Computed values

According to PBEsol on HSE06 geometries, the divacancy in Ge (at the measured lattice, charge -1, spin 1/2, about Cs symmetry, nucleus: Ge with 3 Ge at 2.47 to 2.49 Å, 4.39 Å from the atom with the most spin) (remark: this charge is never the stable one; another electronic state than HSE06's; may be spin-contaminated; the isotropic part lacks core polarization) has an isotropic ⁷³Ge hyperfine coupling a of 2.94 MHz and an axial ⁷³Ge hyperfine coupling b (A∥ = a + 2b) of 0.16 MHz.
At the DD-PBE0 on HSE06 geometries level, an oxygen divacancy in alpha-quartz GeO2 (#152) (charge +1, spin 1/2, about C1 symmetry, nucleus: Ge with 4 O at 1.70 to 1.92 Å, part of the defect, 4.74 Å from the atom with the most spin) (remark: this charge is never the stable one; the isotropic part lacks core polarization) shows an isotropic ⁷³Ge hyperfine coupling a of 0.04 MHz and an axial ⁷³Ge hyperfine coupling b (A∥ = a + 2b) of -0.03 MHz.
According to DD-PBE0 on HSE06 geometries, a vacancy on the Si sublattice in zincblende Si0.5Ge0.5 (an ordered alloy, charge -2, spin 1, about C3v symmetry, nucleus: Ge with 4 Si at 2.40 to 2.41 Å, 4.1 Å from the atom with the most spin, mean of 3 alike) (remark: the ground state is unsure; the isotropic part lacks core polarization) has an isotropic ⁷³Ge hyperfine coupling a of -3.82 MHz and an axial ⁷³Ge hyperfine coupling b (A∥ = a + 2b) of -0.71 MHz.